First-principles data

FeBe (space group P4/mmm), (110) surface by DFT (r2SCAN) -> surface energy 2.56 J/m²
Ca2 Cd2 P2 Se1 (space group R-3m, No. 166) by DD-RSH-CAM with spin-orbit coupling -> calculated band gap 2.23 eV